Simulation summary

compound & case & method & remark & result \\
\hline
silicon (100)-(2×1) surface in which every dimer carries one OH group and one hydrogen atom (OH always on the same side of the row) & HfCl4 adsorbed on a full inhibitor layer of (dimethylamino)trimethylsilane (bound by SiMe3(NMe2) + H* → SiC3H9* + C2H7N; 3.4 per nm²), less one molecule per cell,, 1.18 nm² cell & r2SCAN+rVV10 & - & shortest distance from the molecule's Hf to the surface's O 2.33 Å; height of the precursor's Hf above the undisturbed layer's top heavy atom -0.9 Å \\
bare RuO$_{2}$(110) surface & tetrakis(dimethylamido)hafnium adsorbed, 1.18 nm² cell & r2SCAN+rVV10 & r2SCAN+rVV10's magnetism here may be an artefact & shortest distance from the molecule's Hf to the surface's O 2.08 Å; shortest distance from the molecule's N to the surface's Ru 2.15 Å; elongation of the molecule's most stretched Hf-N bond on adsorption 18 %; net Bader charge of the adsorbed molecule 1.17 e \\